First-principles data

compound & space group & system & theory & remark & result \\
\hline
hcp Ti & - & under biaxial strain of +1.2% in the (10$\bar{1}$0) plane & TM & - & near-Fermi-level density of states (DOS, window half-width ≈ 0.2 eV) 1.070 states/eV per atom; average Fermi velocity 2.788 10⁵ m/s; elastic strain energy 2.315 meV per atom; avg. in-plane stress (+ = tension) 2.372 GPa \\
TaNi5 & Cmmm & -0.75% biaxial strain in the (001) plane & EAM (force field) & - & cell volume per atom 11.5 A^3/atom \\
Sr2IrCu & R3m & - & SCAN+rVV10 & - & near-Fermi-level density of states (DOS, window half-width ≈ 0.2 eV) 0.552 states/eV per atom; average Fermi velocity 2.553 10⁵ m/s \\
LaY$_{2}$F$_{3}$At$_{6}$ & Cm & - & HSE06+D3(BJ) & - & theoretical minimum direct band gap 2.833 eV \\
TiWAu & P-3m1 & - & DFT (LDA) & - & near-Fermi-level density of states (DOS, window half-width ≈ 0.2 eV) 0.862 states/eV per atom \\
ScIn$_{2}$AlN$_{4}$ & Cmmm & uniaxial strain ε = -2% along [001] & DFT (LDA) & - & elastic strain energy 5.076 meV per atom; uniaxial tensile stress (negative in compression) -7.287 GPa \\
Ti$_{6}$W$_{3}$NiPd$_{2}$ & Immm & - & DFT-r2SCAN & - & calculated density 10.13 g cm⁻³; average nearest-neighbor distance 2.675 angstrom; length of lattice vector a 4.410 angstrom; lattice constant b 6.240 angstrom; lattice constant c 13.22 angstrom; average distance d$_{avg}$ from Ni to the 8 nearest atoms 2.670 angstrom \\
CaLaRh$_{2}$ & Fm$\bar{3}$m & - & SevenNet-0 (machine-learned potential) & - & cell volume per atom 21.8 A^3/atom \\
Rb2Na2Mg3ZnAs4 & Fmm2 & - & vdW-DF2 & doubtful: the gap is so narrow that the bands may be inverted & effective mass of electrons 0.07 m₀ \\
NaSe$_{2}$F$_{2}$ & C2/m & - & DFT-PBEsol & - & cell volume per atom 18.3 A^3/atom \\
CaGe$_{3}$S$_{4}$ & Pm & under biaxial strain of -1.2% in the (010) plane & DFT (LDA) & - & avg. in-plane stress (+ = tension) -1.073 GPa \\
Mg$_{2}$Hg$_{2}$S$_{3}$Se & P3m1 & - & DFT-HSE06 & - & cell volume per atom 25.2 A^3/atom \\
CsTl$_{2}$InBr$_{4}$ & P2/m & lattice parameters set to RbTl$_{2}$InBr$_{4}$ values & DFT-r2SCAN & without LO-TO splitting & ω$_{max}$(Γ) 107 1/cm \\
PoTeSe4 & P2/m & - & PET-MAD-S 1.6+D3(BJ) (machine-learned potential) & - & cell volume per atom 28.5 A^3/atom \\
BaTiMnP$_{2}$O & Pmmm & lattice parameters set to BaTiMnAs$_{2}$O values & DFT-PBEsol & - & wavenumber of the lowest-lying optical phonon at the Brillouin zone centre (negative if imaginary) -69.84 1/cm \\
Nb$_{2}$TiAu$_{2}$ & I4/mmm & lattice parameters set to Nb$_{2}$VAu$_{2}$ values & DFT-PBEsol & - & 300 K lattice-scattering resistivity in the basal plane 26.80 uOhm cm; c-axis electron-phonon resistivity at 300 K 58.23 uOhm cm; λ$_{ep}$ 0.572; mean free path of electrons at 300 K 3.510 nm \\